Simulation summary

| Crystal | Space group | Case | Theory | Remark | Result |
|---|---|---|---|---|---|
| alpha-ErAlB4 | - | H_{i} | BEEF-vdW | 4f moments left out | binding energy of an extra hydrogen atom to the host lattice -1.50 eV; effective volume of one added hydrogen atom 2.9 Å^3; Δμ_tot of the cell upon incorporation of a single H atom 0.00 μB |
| Ir2BeAl(210) slab | Fm-3m | - | r²SCAN | - | surface energy 2.89 J/m2 |
| Li–O center in Ga18In18N36 (layer thickness 10 nm) | - | - | HSE06 with charge correction, with the valence edge from PBE+U shifted to HSE06 | - | energy level above the valence-band maximum (VBM) 0.7149 eV |
| Ba2Be3B2O8 | R32 | - | r²SCAN | - | enthalpy of formation -2.88 eV per atom |
| doped AlAs layer (d = 0.7 µm, N = 1·10¹⁵ cm⁻³) | - | - | VASP (PBE) | an upper limit | tunneling current density at breakdown (log10) -20 A/cm² |
| Ac2ZrSe5 | Pnma | H_{i} | the study of a defect (r2SCAN, against HSE06's band edges) | - | ΔE_f of the defect at midgap under optimal growth conditions for its formation 1.57 eV; formation energy of interstitial H⁺ with the Fermi level at the valence band maximum 0.71 eV |
| solid solution of 35 mol% SnS in SnSe, Ag-doped at a level of 10^17 cm⁻³, after growth at 360 °C with anion share 1 | - | - | VASP (PBEsol with hybrid band edges) | in holes, at the solubility limit | log₁₀(doping limit/cm⁻³) 18.70 |
| KCu2O4 | Cmmm | - | r²SCAN | - | net spin moment 0.14 μB/atom |